| crystal | symmetry | system | theory | WF [eV] |
|---|---|---|---|---|
| YHf2ZrN4 | R-3m | (0001) surface | DFT (PBEsol) | 3.45 |
| orthorhombic Pt6Cu5As(100) surface | Immm | - | r2SCAN meta-GGA | 5.05 |
| Ru3Ir | P63/mmc | (10-10) surface | r2SCAN meta-GGA | 4.88 |
| tetragonal TiRe2(103) surface | I4/mmm | - | r2SCAN meta-GGA | 4.75 |
| TaNb | P42/mmc | (210) surface | r2SCAN meta-GGA | 3.95 |
| Sc2SiTe | R-3m | (10-14) surface | r2SCAN meta-GGA | 4.26 |
| CaReO4 | Cmcm | (110) surface | r2SCAN meta-GGA | 4.34 |
| hexagonal La5Ge3(0001) surface | P63/mcm | - | r2SCAN meta-GGA | 2.19 |
| hexagonal ScAg3Hg2(10-13) surface | P-62m | - | r2SCAN meta-GGA | 3.84 |
| 211 MAX phase vanadium aluminium carbide(10-10) surface | - | - | r2SCAN meta-GGA | 4.31 |
| S-phase MgCuAl2(130) surface | - | - | r2SCAN meta-GGA | 4.08 |
| orthorhombic KNb2O4(010) surface | Pmmn | - | r2SCAN meta-GGA | 0.53 |
| tetragonal Ta2W2Co2PbSn(001) surface | I4/mmm | - | r2SCAN meta-GGA | 4.44 |
| orthorhombic MgCoGa4(012) surface | Pmma | non-spin-polarized | r2SCAN+rVV10 | 4.36 |
| Tl3Zr6N4 | P63/mmc | (0001) surface | r2SCAN meta-GGA | 4.23 |
| trigonal Zr3C(01-12) surface | P-3m1 | - | r2SCAN+rVV10 | 3.66 |
| orthorhombic Nb2AuN(150) surface | Cmcm | - | r2SCAN meta-GGA | 3.83 |
| trigonal Y2ZrN3(10-12) surface | P-3m1 | - | r2SCAN meta-GGA | 1.74 |
| rhombohedral Mo2AuN(0001) surface | R-3m | - | r2SCAN meta-GGA | 4.76 |
| orthorhombic HoErOsB6(041) surface | Pbam | - | r2SCAN+rVV10 | 4.04 |
| hexagonal Ca2La3Ge3(10-12) surface | P63/mcm | - | r2SCAN meta-GGA | 3.07 |
| cubic Ti2IrBe(110) surface | Fm-3m | - | r2SCAN meta-GGA | 4.17 |
| tetragonal ReAlSi(001) surface | P4/nmm | - | r2SCAN meta-GGA | 3.16 |
| ZrTc | Pm-3m | (110) surface | r2SCAN meta-GGA | 4.26 |
| tetragonal GaS2(001) surface | P-4m2 | - | optB86b-vdW | 6.55 |
| Sc4Sb2N3 | P-3m1 | (0001) surface | r2SCAN meta-GGA | 4.95 |
| monoclinic FeCoGe2(102) surface | P21 | - | r2SCAN meta-GGA | 4.42 |
| rhombohedral Li3Mg2Ni2(0001) surface | R-3m | non-spin-polarized | r2SCAN meta-GGA | 2.78 |
| orthorhombic SrCuGa(101) surface | Pnma | - | r2SCAN meta-GGA | 2.25 |
| Cu3Au-type Ni3Pt(211) surface | - | - | r2SCAN meta-GGA | 4.69 |
| TaPt | P4/nmm | (001) surface | r2SCAN meta-GGA | 5.23 |
| TlSe2 | I4/mcm | (101) surface | r2SCAN meta-GGA | 4.85 |